{"formula": "rhombohedral C2 O1 S2 U5", "sg": "R3m", "xc": "DFT (r2SCAN)", "first-stage gravimetric Fe uptake capacity [%]": 1.1}
{"formula": "rhombohedral C1 N3 U5", "sg": "R3m", "xc": "DFT (r2SCAN)", "first-stage gravimetric Fe uptake capacity [%]": 19.1}